First-principles data

Calculations on WB₄ (space group Immm, #71) with PBEsol yield a N(E) within ~0.4 eV of EF of 0.103 states/eV per atom.

With PBEsol, we obtain for AlMgAg₄Sc₂ (space group P4/mmm, #123) (1/1 superlattice) a N(E) within ~0.4 eV of EF of 0.511 states/eV per atom.